crystal, symmetry, functional, result
Y-Sc-Ni compound YSc4Ni5, P4/mmm, r2SCAN meta-GGA, shear modulus G 47.0 GPa; E 124 GPa; Poisson's ratio 0.31; D_calc 5.75 g/cm^3; bulk modulus under hydrostatic loading 110 GPa; universal anisotropy index A^U 0.06
La2Co7, R-3m, r2SCAN meta-GGA, formation energy per atom 0.1 eV atom⁻¹
lanthanum neodymium nitride LaNdN2, R-3m, r2SCAN meta-GGA, electron effective mass m* 0.18 mₑ
Ba2Ca(HPO4)2(H2PO4)2, P21/c, r2SCAN meta-GGA, formation energy per atom -2.3 eV atom⁻¹
SrCaMgSbP, Cmc21, r²SCAN+rVV10 shifted to the HSE06 gap, refractive index along the a axis at 589 nm 3.25; real part of the refractive index for E ∥ b at 589 nm 3.38; refractive index at 589 nm for light polarized along c 3.44
calcium tungsten oxide CaW2O6, C2/m, r²SCAN+U, VB effective density of states at 300 K 4.5e+20 cm^-3; E(VB) − E(VB−1) in the spin channel of the valence-band maximum 0.03 eV; energy distance to the opposite-spin VBM 2.19 eV
cesium titanium sulfide Cs4Ti3S14, C2/c, r²SCAN+rVV10, effective hole mass along a direction tilted 16° from the normal to the b–c plane 0.48 mₑ; hole eff. mass (16° from c) 7.0 mₑ; effective mass of holes in the b direction 18 mₑ
niobium(IV) oxide, P21/c, r2SCAN meta-GGA, plasma frequency 0.61 eV; root-mean-square Fermi velocity 1.73 ×10⁵ m/s; resistivity–mean free path product (ρλ) 250 ×10⁻¹⁶ Ω m²; minimum plasma energy ħω_p 0.20 eV; ħω_p (max) 0.98 eV; resistivity–mean free path product along the best axis 101 ×10⁻¹⁶ Ω m²